First-principles data

* (001)-oriented tetragonal Au₈Pt surface (space group I4/mmm), film thickness 8.1 Å: GGA-PBEsol density of electronic states g(E) within roughly 0.2 eV on either side of the Fermi level 0.300 states/eV per atom
* orthorhombic Zn₂BaSi₂O₇ (space group Cmcm): M06-SX calculated largest spacing between adjacent energy levels near the Fermi level 5.572 eV, calculated HOMO-LUMO energy gap ΔEHL 5.572 eV
* tetragonal ZnBe₃O₄ (space group I4̄2m): B3PW91 calculated largest spacing between adjacent energy levels near the Fermi level 6.589 eV, calculated HOMO-LUMO energy gap ΔEHL 6.589 eV
* monoclinic Au₃GaY₄ (space group Cm): PET-OMAD-S (machine-learned potential) (remark: doubtful: the cell and its end members may not have kept one structure) ΔH_mix relative to YGa (Cmcm) and YAu (Cmcm) 21.09 meV atom⁻¹
* orthorhombic Bi₃Sb₅O₄S₈ (space group Imm2): rev-vdW-DF2 (remark: doubtful: the gap is so narrow that the bands may be inverted) electron band mass 0.26 m₀
* orthorhombic copper(II) tantalate (space group Immm), Sn atom occupying a Ta lattice site (SnTa), 1-in-8 replacement: PBEsol+SOC (remark: doubtful: the moment doesn't fit the electron count, so bands are partly filled on this k-mesh) net spin magnetization integrated over the cell 2.178 Bohr magnetons, largest atomic spin magnetic moment 0.551 Bohr magnetons, largest orbital moment magnitude on any atom 0.037 Bohr magnetons
* tetragonal RhTaZr₂ (space group P4/mmm), neutral antisite Rh on the Zr sublattice (RhZr), relative to the pure elements, supercell of 32 atoms: GGA-PBEsol energy of formation 0.04 eV
* NbMo3S4Se4 (space group P-6m2): rVV10 density of electronic states g(E) within roughly 0.4 eV on either side of the Fermi level 0.241 states/eV per atom
* Sc2Rh5ZnB2 (space group P4/mbm), Se substituting for B, 1 in 8: GGA-PBEsol substitutional energy 1.73 eV
* Ta4NbMoC3 (space group P3m1), neutral Mo vacancy, 36-atom cell: r²SCAN average outward displacement of the defect's nearest neighbors 0.023 Å, maximum change in position of a host atom 0.092 Å
* Y2ScN3 (space group Immm), (010) surface, 4.8 Å film: r2SCAN+SOC surface energy σ 1.08 J/m²
* CrCoTe2Br2 (space group P-1): HISS calculated Eg 0.16 eV
* orthorhombic Cu₂BaTe₂ (space group Pnma), As atom occupying a Te lattice site (AsTe) (site 1 of 2), 1-in-16 replacement: r²SCAN calculated largest spacing between adjacent energy levels near the Fermi level 0.755 eV, calculated HOMO-LUMO energy gap ΔEHL 0.000 eV
* (100)-oriented tetragonal CuAuCaGe₂ surface (space group I4̄m2), film thickness 8.5 Å: DFT-LDA electron work function 4.16 eV
* monoclinic Ga₆NP₃As₂ (space group Pm): r²SCAN average distance between P and its 4 nearest neighbours 2.343 Å
* trigonal In₃Au₃Pd₂ (space group P31m), neutral antisite Au on the Pd sublattice (AuPd), 24-atom supercell: r²SCAN density of electronic states g(E) within roughly 0.4 eV on either side of the Fermi level 0.238 states/eV per atom
* monoclinic In₂MnS₂Se₂ (space group Cm), Bi atom occupying a Mn lattice site (BiMn), 1-in-4 replacement: HSE density of electronic states g(E) within roughly 0.4 eV on either side of the Fermi level 0.141 states/eV per atom, spin polarization near the Fermi level -2.94 %, net spin magnetization integrated over the cell 4.95 Bohr magnetons, largest atomic spin magnetic moment 4.441 Bohr magnetons
* Sr4CaS5 (space group I4/mmm), (100) surface, 8.4 Å film: HISS calculated Eg 3.46 eV
* monoclinic ZnCaAs (space group C2/m): PBEsol+D3(BJ) (remark: doubtful: it includes the strain energy of another functional's geometry) heat of formation -0.74 eV atom⁻¹
* (100)-oriented monoclinic Ag₂Pd₆Pt surface (space group C2/m), film thickness 8.3 Å: TM (remark: doubtful: it includes the strain energy of another functional's geometry) surface energy σ 1.95 J/m²
* orthorhombic Al₁₀Cu₂Mo₃W (space group Cmmm), neutral vacancy on the Cu sublattice (VCu), relative to the pure elements, supercell of 32 atoms: HSE (remark: doubtful: it includes the strain energy of another functional's geometry) energy of formation 1.63 eV
* tetragonal ZnHg₂STe₂ (space group I4̄m2): HSEsol electron band mass 0.04 m₀
* cubic CoRuV₆ (space group Pm3̄), Cu atom occupying a Co lattice site (Cu_Co), 1-in-4 replacement: MS-PBEl (remark: doubtful: it includes the strain energy of another functional's geometry) substitutional energy 0.79 eV
* tau-manganese aluminum, Fe atom occupying a Mn lattice site (FeMn), 1-in-16 replacement: HSE (remark: doubtful) net spin magnetization integrated over the cell 57.18 Bohr magnetons
* monoclinic In₃PSb₂ (space group Cm): MACE-MPA-0 (machine-learned potential) heat of formation -0.13 eV atom⁻¹
* (001)-oriented orthorhombic VLuO₃ surface (space group Pnma), film thickness 10.3 Å: r²SCAN mean nearest-neighbour distance 2.000 Å, film thickness measured between the outermost atomic centers 9.336 Å, smallest interatomic separation 1.869 Å
* Mg2Zn6S5Se3 (space group P3m1), Ga substituting for Zn (site 3 of 6), 1 in 18: vdW-DF-cx (remark: doubtful: the moment doesn't fit the electron count, so bands are partly filled on this k-mesh) net spin magnetization integrated over the cell 0.875 Bohr magnetons, largest atomic spin magnetic moment 0.240 Bohr magnetons
* trigonal BiSrAsS₆ (space group P312): HSE theoretical density 4.057 g cm⁻³, mean nearest-neighbour distance 2.452 Å, unit-cell edge length a 6.382 Å, lattice parameter c 6.543 Å, average distance between Bi and its 6 nearest neighbours 2.594 Å, average distance between As and its 6 nearest neighbours 2.349 Å
* rhombohedral Mn₂Se₃ (space group R3̄): r²SCAN magnetization M 1.44 μB/atom
* La3ZnO6 (space group Cmc21), neutral Zn-on-La antisite (site 1 of 2), 40-atom cell: GGA-PBEsol density of electronic states g(E) within roughly 0.4 eV on either side of the Fermi level 0.956 states/eV per atom
* monoclinic ZrHf₄S₅Se₅ (space group Cm), 2D sheet, 1-layer: mBEEF (remark: doubtful: it includes the strain energy of another functional's geometry) heat of formation -1.55 eV atom⁻¹
* rhombohedral Mg₉Ca₂Sr (space group R3̄m), neutral antisite Sr on the Mg sublattice (SrMg) (site 2 of 3), 48-atom supercell: WC density of electronic states g(E) within roughly 0.4 eV on either side of the Fermi level 0.624 states/eV per atom